First-principles data

r²SCAN ΔSCF gives a Zn atom (neighbours O at 1.92, 1.94, 2.01 and 2.04 Å; nearest metal Ga at 3.24 Å; 2.35 Å from the defect) at an O vacancy (charge +2; the missing O was bonded to 1 In, 1 Ga and 2 Zn; nearest metals Zn at 2.2 Å, Zn at 2.4 Å, In at 2.4 Å, Ga at 3.0 Å and In at 3.6 Å) in non-crystalline InGaZnO₄ (remark: not checked against measurements; a learned potential made the glass; includes a lasting rearrangement of the glass; without the cell's charged background, about 0.2 eV higher per unit of positive charge) a Zn 2p XPS binding energy shift vs. the mean over Zn atoms in the defect-free film of -0.35 eV.

rev-vdW-DF2 predicts that Br on Se's site in free-standing monolayer InSe (remark: depends on the cell's size; a lower bound, as the guest's own compounds aren't counted; not checked against measurements) has a zero-charge defect formation energy, indium-rich growth conditions, solid Br as reference phase of -0.32 eV and a zero-charge defect formation energy, selenium-rich growth conditions, solid Br as reference phase of 0.57 eV.

HSE06-D3(BJ)//r²SCAN+rVV10 gives the reaction CH3* + H* → CH4(g) (recombinative desorption) at two neighbouring atoms of a step's edge (Si-CH3 and Si-H) on otherwise H-passivated Si(001)-2×1 surface with non-rebonded SB steps (A = 4.73 nm² per surface cell) (remark: r2SCAN+rVV10 missed its lab check on barriers; a spin crossing wasn't calculated; a state with two lone dangling bonds may have a lower, spin-polarized form) an E_a of 2.99 eV.

RPBE on r²SCAN geometries gives a Fe-on-Ni substitution in NiSi (space group Pnma, #62) (remark: not checked against measurements) a Fe impurity formation energy, referenced to bulk Fe and bulk Ni of 0.11 eV.